- HfO2/nitrided SiO2 on Si(001), O atom (bonded to 2 Hf at 1.94 to 1.97 Å with an angle of 148°; 1.5 Å into the amorphous HfO2 from the SiO2/HfO2 interface nearest the channel's upper face) in a stack: HSE06 (remark: one small model of the interface) IAO partial charge on O in the ground state -0.73 e
- SiO2 on Si0.75Ge0.25(001) strained to Si, O atom (bonded to 1 H at 0.97 Å and 2 Si at 1.73 to 1.89 Å; bonded to the added H; 0.9 Å into the amorphous SiO2 from the interface) at interstitial H (charge +1; 1.4 Å into the amorphous SiO2 from the interface) in a stack: HSE06 (remark: one small model of the interface; the alloy is an ordered stand-in) IAO partial charge on O in the ground state -0.73 e
- a-SiO$_2$/a-InGaZnO$_4$ stack, O atom (bonded to 2 Ga at 1.82 to 1.92 Å and 1 In at 2.18 Å; 5.1 Å into the amorphous InGaZnO4 from the interface) in a stack: HSE06 (remark: one small model of the interface) IAO partial charge on O in the ground state -0.81 e
- SiO2 on the polar faces of 4H-SiC (model 4), O atom (bonded to 2 Si at 1.63 to 1.64 Å with an angle of 133°; 5.0 Å into the amorphous SiO2 from the interface at the Si face (0001) of 4H-SiC) in a stack: HSE06 (remark: one small model of the interface) IAO partial charge on O in the ground state -0.91 e
- Al2O3 on Ge(001), O atom (bonded to 2 Ge at 1.91 Å and 1 Al at 1.91 Å; 0.5 Å into the amorphous Al2O3 from the interface) in a stack: HSE06 (remark: one small model of the interface) IAO partial charge on O in the ground state -0.76 e
- Al$_2$SiO$_5$ on (0001) GaN, O atom (bonded to 3 Al at 1.74 to 1.94 Å; 1.3 Å into the amorphous Al2SiO5 from the interface at the N face (000-1) of GaN) in a stack: HSE06 (remark: one small model of the interface) IAO partial charge on O in the ground state -0.90 e
- a-Hf$_{0.5}$Zr$_{0.5}$O$_2$/a-SiO$_2$ stack, O atom (bonded to 1 Si at 1.61 Å and 1 Zr at 1.95 Å with an angle of 159°; 0.1 Å into the amorphous Hf0.5Zr0.5O2 from the interface) in a stack: HSE06 (remark: one small model of the interface) IAO partial charge on O in the ground state -0.85 e
- SiO2 on Si(001) (model 4), O atom (bonded to 2 Si at 1.57 to 1.74 Å with an angle of 154°; 3.5 Å from the defect's centre; 4.7 Å into the amorphous SiO2 from the interface) at an O dangling bond (backed by one Si) (charge -1; 3.1 Å into the amorphous SiO2 from the interface) in a stack: HSE06 (remark: one small model of the interface) IAO partial charge on O in the ground state -0.94 e
- (001)Ge/GeO$_2$ structure, O atom (bonded to 2 Ge at 1.79 to 1.80 Å with an angle of 135°; 0.8 Å into the Ge from the interface) in a stack: HSE06 (remark: one small model of the interface) IAO partial charge on O in the ground state -0.80 e
- orthorhombic HfO$_2$(100) slab supported on non-crystalline SiO$_2$, O atom (bonded to 2 Si at 1.62 Å with an angle of 121°; 6.2 Å into the amorphous SiO2 from the interface) in a stack: HSE06 (remark: one small model of the interface) IAO partial charge on O in the ground state -0.92 e
- a-Al$_2$O$_3$/a-InGaZn$_4$O$_7$ stack, O atom (bonded to 1 H at 0.96 Å, 1 Al at 1.90 Å and 1 In at 2.26 Å; bonded to the added H; 1.2 Å into the amorphous Al2O3 from the interface) at an O vacancy with added 2 H (charge +2; 0.1 Å into the amorphous Al2O3 from the interface) in a stack: HSE06 (remark: one small model of the interface; includes a wider rearrangement of the stack; atoms move off their sites) IAO partial charge on O in the ground state -0.77 e
- a-Al$_2$O$_3$/a-InGaZnO$_4$ stack, O atom (bonded to 1 H at 0.97 Å, 1 Al at 1.94 Å, 1 Cu at 2.09 Å and 1 Ga at 2.10 Å; bonded to the added H and Cu; 0.7 Å into the amorphous InGaZnO4 from the interface) at Cu on Ga's site with added H (charge 0; spin moment 1 μB; 1.6 Å into the amorphous InGaZnO4 from the interface) in a stack: HSE06 (remark: one small model of the interface) IAO partial charge on O in the ground state -0.82 e